{"formula": "interfacial B in coherently matched Ir(111)/Ru(0001)", "case": "lowest-energy site, 1 solute per 0.77 nm², 1:1 coincidence of surface cells, 0° rotation, Ru strained 0.5% and 0.5%", "xc": "DFT (r2SCAN)", "remark": "an idealized interface, with no sites tried inside the Ru", "distance from the B solute to the nearest Ir atom [Å]": 2.06, "Bader charge of the boron solute [e]": 0.36, "volume of the Voronoi polyhedron around the B solute [Å3]": 8.7}
{"formula": "shorted capacitor of wurtzite Al0.67Sc0.33N (0001) on Ti-ended TiN(111) and under Ru(0001)", "case": "8 cation planes thick, ordered alloy with zigzag chains of the rarer cation, rock-salt TiN and hcp Ru strained to fit the film, abrupt single-domain model", "xc": "PBEsol with a finer k-mesh on r2SCAN+rVV10 geometries", "remark": "not checked against measurements; the bottom electrode is strained by up to 5.6%", "up-polarity energy with respect to down polarity [J/m²]": -1.46}